Calculated properties

| crystal | symmetry | theory | energy of formation [eV/atom] |
|---|---|---|---|
| monoclinic PdNi₅Al₆ | C2/m, No. 12 | DFT-PBEsol | -0.70 |